Crystal  Space group  Case  Functional  Result
Ru2TaTi3  No. 123  neutral tantalum-on-ruthenium antisite defect (TaRu), supercell size: 24 atoms, reference: pure elements  PET-OMat-S (machine-learned potential)  formation enthalpy 2.20 eV
NbTa8  No. 139  (110) face, 20.9-Å-thick slab  mBEEF  D(E) averaged from about 0.2 eV below to about 0.2 eV above EF 1.393 states/eV per atom